Computed values

Pca2₁ Hf0.5Zr0.5O2 with 6.25% Y on cation sites, compensated by vacancies on 1.56% of O sites, fully relaxed, single Hf15Zr15Y2O63 SQS by PBEsol (remark: not checked against measurements) -> mean optical dielectric constant 5.24
monoclinic (P21/c) ZrO2 with Sc on 12.5% of the cation sites and Ta on 12.5% of the cation sites, stress-free, one quasi-random Zr24Sc4Ta4O64 cell by PBEsol (remark: not checked against measurements) -> mean optical dielectric constant 5.37
Pca2₁ ZrO2 with 18.8% Ti on the cation sites, fully relaxed, single Zr26Ti6O64 SQS by LDA (remark: not checked against measurements) -> mean optical dielectric constant 5.91
t-phase ZrO2 (P42/nmc) with 6.25% Lu (cation-site basis) and 1.56% compensating O vacancies (O-site basis), lattice-matched to the polar phase's (111) plane under 0% biaxial strain, own minimum-energy orientation, cation disorder from a single Zr30Lu2O63 SQS by r2SCAN+rVV10 (remark: not checked against measurements) -> mean optical dielectric constant 5.03
t-phase HfO2 (P42/nmc) with 6.25% Sc (cation-site basis) and 1.56% compensating O vacancies (O-site basis), lattice-matched to the polar phase's (111) plane under 0% biaxial strain, own minimum-energy orientation, cation disorder from a single Hf30Sc2O63 SQS by r²SCAN (remark: not checked against measurements; the tetragonal cell is distorted, and is tetragonal only on average) -> mean optical dielectric constant 4.68
Pca2₁ Hf0.5Zr0.5O2 with 6.25% Sr on cation sites, compensated by vacancies on 3.12% of O sites, (111) epitaxial film, +2% biaxial strain, alloy modeled by one Hf15Zr15Sr2O62 SQS by LDA (remark: not checked against measurements) -> mean optical dielectric constant 5.19
monoclinic (P21/c) HfO2 with Gd on 3.12% of the cation sites and Nb on 3.12% of the cation sites, stress-free, one quasi-random Hf30GdNbO64 cell by HSE06 (remark: not checked against measurements) -> mean optical dielectric constant 4.30
P42/nmc tetragonal ZrO2 containing 9.38% yttrium and 9.38% vanadium on the metal sites, fully relaxed, single Zr26Y3V3O64 SQS by r2SCAN+rVV10 (remark: not checked against measurements) -> mean optical dielectric constant 5.15
P42/nmc ZrO2 with 6.25 cation% Si layered plane by plane into adjacent cation planes normal to the polar phase's c-axis, σ = 0, Zr30Si2O64 supercell by PBEsol (remark: not checked against measurements) -> mean optical dielectric constant 5.47
polar orthorhombic (Pca21) Hf0.5Zr0.5O2 with La on 12.5% of the cation sites and Nb on 12.5% of the cation sites, fully relaxed, single Hf12Zr12La4Nb4O64 SQS by r2SCAN+rVV10 (remark: not checked against measurements) -> mean optical dielectric constant 5.05
t-phase ZrO2 (P42/nmc) with 18.8% Er (cation-site basis) and 4.69% compensating O vacancies (O-site basis), fully relaxed, single Zr26Er6O61 SQS by LDA (remark: not checked against measurements; the tetragonal cell is distorted, and is tetragonal only on average; nearer to cubic than to tetragonal) -> mean optical dielectric constant 5.32
Pca2₁ ZrO2 with 18.8% Lu on cation sites, compensated by vacancies on 4.69% of O sites, fully relaxed, single Zr26Lu6O61 SQS by r²SCAN (remark: not checked against measurements; the polar phase is strongly distorted) -> mean optical dielectric constant 4.80